crystal, system, method, remark, "lost infrared intensity, normalised to one cell and quoted for a single line of matching height [km/mol]"
OH-terminated α-cristobalite SiO2(101) with 4.9 single Si-OH groups per nm², "loss peak (mostly the O-H stretch of weakly hydrogen-bonded OH bonded to Si) in the infrared difference spectrum (after less before, reacting groups only, field normal to the surface, 20 cm-1 line width) of the step O-H* + MoOCl4 → O-MoOCl3* + HCl, 1.6 nm² per periodic cell", r2SCAN+rVV10, not checked against measurements; the product may have lower forms, 68
"hydroxylated monoclinic HfO2(-111), with 2.3 terminal OH and 2.3 bridging OH per nm²", "loss peak (mostly the bend of OH bonded to two Hf) in the infrared difference spectrum (after less before, reacting groups only, field normal to the surface, 20 cm-1 line width) of the step O-H* + HfCl4 → O-HfCl3* + HCl, 1.3 nm² cell", r2SCAN+rVV10, not checked against measurements; the product may have lower forms, 1.8
Si(110) with an adlayer of H, "loss peak (mostly the Ge-H stretch of GeH bonded to Ge and two Si) in the infrared difference spectrum (after less before, reacting groups only, field normal to the surface, 20 cm-1 line width) of the step H* + H* → H2(g) (at two bonded surface atoms (Ge-H and Ge-H)), 1.3 nm² per periodic cell", r2SCAN+rVV10, "not checked against measurements; this method's intensities are noisy on Si and Ge, and weak ones by twofold or more; the product may have lower forms", 31